DFT results

amorphous oxide of In and Ga in the atomic ratio 1:2, O atom (bonded to 3 Ga; 3.33 Å from the defect) at an O vacancy (charge +2; the missing O was bonded to 1 In and 2 Ga; nearest metals Ga at 2.0 Å, Ga at 2.1 Å, In at 2.2 Å, Ga at 3.3 Å and Ga at 3.5 Å) by r2SCAN (remark: not checked against measurements; a learned potential made the glass; without the cell's charged background, about 0.2 eV higher per unit of positive charge; with the core hole its sign may differ) -> initial-state O 1s core-level shift (CLS) from the mean O binding energy in the defect-free film 0.18 eV, initial-state O 1s core-level binding energy shift relative to the same atom in the defect-free structure 0.17 eV
amorphous In-Ga-Zn oxide (In:Ga:Zn = 2:1:3), O atom (bonded to 1 In and 2 Zn; to 1 In, 1 Ga and 2 Zn without the defect; 3.53 Å from the defect) at an O vacancy holding one H (charge -1; as H on metal; the missing O was bonded to 2 In and 1 Ga; nearest metals In at 1.9 Å, Ga at 1.9 Å, In at 2.4 Å, Zn at 2.6 Å and Zn at 3.3 Å) by r2SCAN (remark: not checked against measurements; a learned potential made the glass; it may ionize in a larger cell; metals trap two of the electrons, and in HSE06 such forms are almost never as stable as charge +1; without the cell's charged background, about 0.2 eV higher per unit of positive charge; with the core hole its sign may differ) -> initial-state O 1s core-level shift (CLS) from the mean O binding energy in the defect-free film -1.01 eV, initial-state O 1s core-level binding energy shift relative to the same atom in the defect-free structure -0.33 eV
amorphous indium gallium zinc oxide with an atomic ratio of In:Ga:Zn = 2:3:1, O atom (bonded to 1 Ga and 2 Zn; to 1 Ga and 3 Zn without the defect; 3.34 Å from the defect) at an O vacancy (charge +2; the missing O was bonded to 1 In and 2 Ga; nearest metals Ga at 2.4 Å, In at 2.5 Å, Ga at 3.4 Å, In at 3.4 Å and Ga at 3.4 Å) by r2SCAN (remark: not checked against measurements; a learned potential made the glass; includes a lasting rearrangement of the glass; without the cell's charged background, about 0.2 eV higher per unit of positive charge; with the core hole its sign may differ) -> initial-state O 1s core-level shift (CLS) from the mean O binding energy in the defect-free film -0.11 eV, initial-state O 1s core-level binding energy shift relative to the same atom in the defect-free structure -0.47 eV
amorphous indium gallium zinc oxide with an atomic ratio of In:Ga:Zn = 5:1:3, O atom (bonded to 2 In and 1 Ga; 3.08 Å from the defect) at an O vacancy holding one H (charge +1; as H on metal; the missing O was bonded to 2 In and 2 Zn; nearest metals Zn at 1.9 Å, Zn at 2.0 Å, In at 2.2 Å, In at 2.4 Å and Ga at 3.3 Å) by r2SCAN (remark: not checked against measurements; a learned potential made the glass; without the cell's charged background, about 0.2 eV higher per unit of positive charge; with the core hole its sign may differ) -> initial-state O 1s core-level shift (CLS) from the mean O binding energy in the defect-free film 0.04 eV, initial-state O 1s core-level binding energy shift relative to the same atom in the defect-free structure -0.12 eV
Ga$_2$O$_3$ with an amorphous structure, O atom (bonded to 4 Ga; 3.74 Å from the defect) at an O vacancy (charge +2; the missing O was bonded to 3 Ga; nearest metals Ga at 1.9 Å, Ga at 1.9 Å, Ga at 2.0 Å, Ga at 3.1 Å and Ga at 3.2 Å) by r2SCAN (remark: not checked against measurements; a learned potential made the glass; without the cell's charged background, about 0.2 eV higher per unit of positive charge; with the core hole its sign may differ) -> initial-state O 1s core-level shift (CLS) from the mean O binding energy in the defect-free film 0.71 eV, initial-state O 1s core-level binding energy shift relative to the same atom in the defect-free structure 0.24 eV
amorphous Ga-Zn oxide (Ga:Zn = 2:1), O atom (bonded to 2 Ga and 1 Zn; to 2 Ga and 2 Zn without the defect; 2.76 Å from the defect) at an O vacancy holding two H (charge 0; as two H on metals; the missing O was bonded to 2 Ga and 2 Zn; nearest metals Ga at 2.2 Å, Ga at 2.4 Å, Zn at 2.5 Å, Zn at 2.6 Å and Ga at 3.6 Å) by r2SCAN (remark: not checked against measurements; a learned potential made the glass; with the core hole its sign may differ) -> initial-state O 1s core-level shift (CLS) from the mean O binding energy in the defect-free film -0.39 eV, initial-state O 1s core-level binding energy shift relative to the same atom in the defect-free structure -0.12 eV
amorphous indium gallium zinc oxide with an atomic ratio of In:Ga:Zn = 3:2:1, O atom (bonded to 2 In, 1 Ga and 1 Zn; to 3 In, 1 Ga and 1 Zn without the defect; 3.92 Å from the defect) at interstitial H (charge -1; as a hydroxyl; nearest metals Ga at 2.3 Å, Ga at 2.5 Å, In at 2.6 Å, In at 3.1 Å and In at 3.2 Å) by r2SCAN (remark: not checked against measurements; a learned potential made the glass; metals trap two of the electrons, and in HSE06 such forms are almost never as stable as charge +1; includes a lasting rearrangement of the glass; without the cell's charged background, about 0.2 eV higher per unit of positive charge; with the core hole its sign may differ) -> initial-state O 1s core-level shift (CLS) from the mean O binding energy in the defect-free film 0.45 eV, initial-state O 1s core-level binding energy shift relative to the same atom in the defect-free structure -0.04 eV
amorphous oxide of In and Zn in the atomic ratio 1:5, O atom (bonded to 4 Zn; 3.74 Å from the defect) at interstitial H (charge -1; as a hydroxyl; nearest metals Zn at 2.5 Å, Zn at 2.6 Å, Zn at 2.6 Å, Zn at 2.7 Å and In at 2.7 Å) by r2SCAN (remark: not checked against measurements; a learned potential made the glass; it may ionize in a larger cell; metals trap two of the electrons, and in HSE06 such forms are almost never as stable as charge +1; includes a lasting rearrangement of the glass; without the cell's charged background, about 0.2 eV higher per unit of positive charge; with the core hole its sign may differ) -> initial-state O 1s core-level shift (CLS) from the mean O binding energy in the defect-free film 0.15 eV, initial-state O 1s core-level binding energy shift relative to the same atom in the defect-free structure 0.06 eV
amorphous In-Ga-Zn oxide (In:Ga:Zn = 1:1:2), O atom (bonded to 2 Ga and 1 Zn; 3.37 Å from the defect) at interstitial H (charge -1; as H on metal; nearest metals Zn at 1.7 Å, Ga at 1.7 Å, Zn at 2.6 Å, Ga at 3.2 Å and In at 3.3 Å) by r2SCAN (remark: not checked against measurements; a learned potential made the glass; usually not the lowest form at this charge; includes a lasting rearrangement of the glass; without the cell's charged background, about 0.2 eV higher per unit of positive charge; with the core hole its sign may differ) -> initial-state O 1s core-level shift (CLS) from the mean O binding energy in the defect-free film 0.01 eV, initial-state O 1s core-level binding energy shift relative to the same atom in the defect-free structure -0.56 eV
amorphous indium gallium zinc oxide with an atomic ratio of In:Ga:Zn = 1:4:1, O atom (bonded to 2 Ga and 1 Zn; to 2 Ga and 2 Zn without the defect; 2.93 Å from the defect) at an O vacancy holding two H (charge 0; as two H on metals; the missing O was bonded to 1 In, 1 Ga and 1 Zn; nearest metals Zn at 2.1 Å, Ga at 2.2 Å, In at 2.6 Å, Ga at 2.8 Å and Zn at 3.1 Å) by r2SCAN (remark: not checked against measurements; a learned potential made the glass; with the core hole its sign may differ) -> initial-state O 1s core-level shift (CLS) from the mean O binding energy in the defect-free film 0.35 eV, initial-state O 1s core-level binding energy shift relative to the same atom in the defect-free structure 0.00 eV
amorphous oxide of In and Ga in the atomic ratio 3:1, O atom (bonded to 1 In and 2 Ga; 2.32 Å from the defect) at interstitial H (charge -1; as H on metal; nearest metals In at 1.8 Å, In at 2.3 Å, Ga at 2.4 Å, Ga at 2.6 Å and Ga at 2.9 Å) by r2SCAN (remark: not checked against measurements; a learned potential made the glass; it may ionize in a larger cell; usually not the lowest form at this charge; without the cell's charged background, about 0.2 eV higher per unit of positive charge; with the core hole its sign may differ) -> initial-state O 1s core-level shift (CLS) from the mean O binding energy in the defect-free film -0.28 eV, initial-state O 1s core-level binding energy shift relative to the same atom in the defect-free structure -0.13 eV
amorphous In-Ga oxide (In:Ga = 1:5), O atom (neighbours Ga at 1.84 Å (which has 4 O), Ga at 1.88 Å (4 O), In at 2.26 Å (6 O); 3.8 Å from the defect) at an O vacancy holding one H (charge +1; as H on metal; the missing O was bonded to 3 Ga; nearest metals Ga at 1.5 Å, Ga at 1.9 Å, Ga at 3.4 Å, Ga at 3.6 Å and Ga at 3.6 Å) by r2SCAN (remark: not checked against measurements; a learned potential made the glass; includes a lasting rearrangement of the glass; without the cell's charged background, about 0.2 eV higher per unit of positive charge; with the core hole its sign may differ) -> initial-state O 1s core-level shift (CLS) from the mean O binding energy in the defect-free film 0.34 eV, initial-state O 1s core-level binding energy shift relative to the same atom in the defect-free structure 0.74 eV